PtRh (space group R3̄m), neutral platinum antisite on the rhodium site, supercell of 32 atoms | DFT-PBEsol | density of states within about 0.4 eV of the Fermi level 1.546 states/eV per atom